DFT results

4H-SiC, F interstitial defect next to Si on the C site ($\mathrm{F_{i}}$–$\mathrm{Si_{C}}$), on the quasi-cubic site of C, net spin 1 μB at charge +2 and 0 μB at charge +1, in a metastable form at charge +1 by HISS (remark: one charge is never the lowest (negative U); from an extrapolated curve; such barriers missed their lab check, and real ones can be far lower) => classical capture barrier from the configuration-coordinate curves (electron capture at charge +2) 1.34 eV
alpha-Al$_2$O$_3$, Al-site Nb ($\mathrm{Nb_{Al}}$), net spin 1 μB at charge +1 and 2 μB at charge 0 by DD-r2SCAN (remark: such barriers missed their lab check, and real ones can be far lower) => classical capture barrier from the configuration-coordinate curves (electron capture at charge +1) 2.15 eV, Marcus capture barrier (electron capture at charge +1) 2.16 eV
ordered Hf$_{0.5}$Zr$_{0.5}$O$_2$ (Pc), Hf-site Au ($\mathrm{Au_{Hf}}$), net spin 0 μB at charge -1 and 1 μB at charge -2 by DD-r2SCAN (remark: the host also self-traps holes; such barriers missed their lab check, and real ones can be far lower) => classical capture barrier from the configuration-coordinate curves (hole capture at charge -2) 1.00 eV, Marcus capture barrier (hole capture at charge -2) 0.68 eV
wurtzite AlN, Al-site vanadium, net spin 1 μB at charge +1 and 2 μB at charge 0 by r²SCAN (remark: such barriers missed their lab check, and real ones can be far lower) => classical capture barrier from the configuration-coordinate curves (electron capture at charge +1) 1.65 eV, Marcus capture barrier (electron capture at charge +1) 1.53 eV, classical capture barrier from the configuration-coordinate curves (hole capture at charge 0) 0.58 eV, Marcus capture barrier (hole capture at charge 0) 0.52 eV
diamond cubic Si (Fd-3m), substitutional Zn next to substitutional In ($\mathrm{Zn_{Si}}$–$\mathrm{In_{Si}}$), net spin 1 μB at charge 0 and 0 μB at charge -1 by HISS (remark: such barriers missed their lab check, and real ones can be far lower) => classical capture barrier from the configuration-coordinate curves (electron capture at charge 0) 1.39 eV, Marcus capture barrier (electron capture at charge 0) 2.31 eV, Marcus capture barrier (hole capture at charge -1) 0.12 eV
α-quartz SiO$_2$, O-site S next to O-site F ($\mathrm{S_{O}}$–$\mathrm{F_{O}}$), net spin 1 μB at charge 0 and 0 μB at charge -1, in a metastable form at charge 0 by r²SCAN (remark: it has rearranged away from the named sites; one charge is never the lowest (negative U); one vibration describes it poorly; such barriers missed their lab check, and real ones can be far lower) => classical capture barrier from the configuration-coordinate curves (electron capture at charge 0) 0.01 eV, Marcus capture barrier (electron capture at charge 0) 0.03 eV
baddeleyite-type HfO$_2$, Hf-site Sn next to O-site C ($\mathrm{Sn_{Hf}}$–$\mathrm{C_{O}}$), on the O site with 4 Hf neighbours at a mean 2.20 Å, net spin 1 μB at charge -1 and 0 μB at charge -2 by HISS (remark: one charge is never the lowest (negative U); such barriers missed their lab check, and real ones can be far lower) => classical capture barrier from the configuration-coordinate curves (electron capture at charge -1) 0.80 eV, Marcus capture barrier (electron capture at charge -1) 0.78 eV
wurtzite GaN (P63mc), Fe on Ga's site next to interstitial F, net spin 4 μB at charge 0 and 5 μB at charge -1 by HSE (remark: the same atoms are lower as another defect; such barriers missed their lab check, and real ones can be far lower) => classical capture barrier from the configuration-coordinate curves (electron capture at charge 0) 0.78 eV, Marcus capture barrier (electron capture at charge 0) 1.06 eV, Marcus capture barrier (hole capture at charge -1) 0.03 eV
m-ZrO$_2$, Zr-site Sb ($\mathrm{Sb_{Zr}}$), net spin 1 μB at charge 0 and 0 μB at charge -1 by HISS (remark: one charge is never the lowest (negative U); such barriers missed their lab check, and real ones can be far lower) => classical capture barrier from the configuration-coordinate curves (electron capture at charge 0) 0.44 eV, Marcus capture barrier (electron capture at charge 0) 0.42 eV
monoclinic Ga$_2$O$_3$, H interstitial defect next to Ga-site Li ($\mathrm{H_{i}}$–$\mathrm{Li_{Ga}}$), on the Ga site with 4 O neighbours at a mean 1.84 Å, net spin 2 μB at charge +1 and 1 μB at charge 0 by DD-r2SCAN (remark: from an extrapolated curve; such barriers missed their lab check, and real ones can be far lower) => classical capture barrier from the configuration-coordinate curves (electron capture at charge +1) 0.80 eV
beta-Si$_3$N$_4$ (P6$_3$/m), H interstitial defect next to Si-site Al ($\mathrm{H_{i}}$–$\mathrm{Al_{Si}}$), net spin 1 μB at charge -1 and 0 μB at charge -2 by HSE (remark: one charge is never the lowest (negative U); it has rearranged away from the named sites; the pair isn't bound at some charges; one vibration describes it poorly; such barriers missed their lab check, and real ones can be far lower) => classical capture barrier from the configuration-coordinate curves (electron capture at charge -1) 0.50 eV, Marcus capture barrier (electron capture at charge -1) 0.07 eV, Marcus capture barrier (hole capture at charge -2) 0.21 eV